Calculated properties

compound & symmetry & method & result \\
\hline
Mn-Ga-Al-In compound Mn$_2$Ga$_2$AlIn & Cm & PET-OMat-S (machine-learned potential) & Hill-averaged shear modulus G$_H$ 58.07 GPa; E$_{Hill}$ 143.8 GPa; maximum phonon frequency at Γ (simulation cell) 351.9 cm⁻¹; E − E(Amm2 ordering) 2.760 meV atom⁻¹; Poisson's ratio ν$_H$ in the Hill approximation 0.238; isotropic aggregate V$_P$ 5.201 km s⁻¹ \\
IrSbSe & P21/c & PET-MAD-S 1.6 (machine-learned potential) & Hill-averaged shear modulus G$_H$ 73.99 GPa; E$_{Hill}$ 185.9 GPa; Poisson's ratio ν$_H$ in the Hill approximation 0.257; isotropic aggregate V$_P$ 4.669 km s⁻¹; aggregate shear-wave velocity V$_S$ 2.672 km s⁻¹; Θ$_D$ (elastic) 320.4 K \\
Mg5Zn3 & Cmmm & PET-MAD-S 1.6 (machine-learned potential) & Hill-averaged shear modulus G$_H$ 23.23 GPa; E$_{Hill}$ 60.11 GPa; Poisson's ratio ν$_H$ in the Hill approximation 0.294; isotropic aggregate V$_P$ 4.725 km s⁻¹; aggregate shear-wave velocity V$_S$ 2.553 km s⁻¹; Θ$_D$ (elastic) 320.8 K \\
Cs-Li-Hg-Bi compound CsLiHg$_4$Bi$_2$ & P3m1 & MACE-MPA-0 (machine-learned potential) & Hill-averaged shear modulus G$_H$ 2.26 GPa; E$_{Hill}$ 6.35 GPa; C$_{11}$ 13.86 GPa; C$_{12}$ 9.40 GPa; C$_{13}$ 9.07 GPa; C$_{33}$ 19.52 GPa \\